compound; case; method; remark; result
bare (-111) surface of monoclinic HfO2; "C atom (bonded to 3 H and Si; one of 3 alike) of intact adsorbed SiMe3Cl, adsorbed at a surface density of 0.76 × 10¹⁴ per cm²"; HSE06 ΔSCF on r2SCAN+rVV10 geometries; "its lab check passed, but had no case like this; at best metastable, as a reacted form is lower"; C 1s XPS binding energy referred to the vacuum level of the surface before adsorption and calibrated to a single measured peak 290.27 eV
beta-Si3N4; rhenium-for-silicon substitution, lowest-energy configuration for each charge state; r2SCAN; "the supercell may bias an open shell's anisotropy; not checked against measurements"; "algebraically smallest eigenvalue of Pij, the elastic dipole tensor, in the 0 charge state (positive if the crystal expands) 5.2 eV; intermediate eigenvalue of the elastic dipole tensor in charge state 0 (positive for lattice expansion) 15.2 eV; largest principal value of the elastic dipole tensor in charge state 0 (positive for lattice expansion) 18.4 eV"
adsorbate-free Si(100)-p(2×2) with tilted Si–Si dimers; etch step PF3(g) → F (on 1 Si) + PF2 (on 1 Si) (PF3 breaking its P-F bond), 1.18 nm² supercell; r2SCAN+rVV10; its k-points omit Γ, so the gap may be too wide; "calculated Eg of the thin slab before reaction, surface states included 0.44 eV; calculated gap between the highest occupied and lowest unoccupied levels of the thin slab at the TS, including surface states 0.51 eV; calculated energy gap Eg of the thin slab with its surface states after reaction, before product desorption 0.24 eV"
single O2 molecule in an interstitial position in amorphous 2:1 In-Zn oxide; at a site beside a void where it rests at charge 0 as a triplet O2 molecule, with O bonded to no metal, and O bonded to Zn at 2.27 Å, Zn at 2.45 Å; DD-PBE0; "a learned potential made the glass; not checked against measurements, and a related check on crystals missed; one site in one model"; "trap depth Ec − Et (0/−2) 0.56 eV; trap depth Ec − Et (0/−1) 0.58 eV; trap depth Ec − Et (−1/−2) 0.53 eV"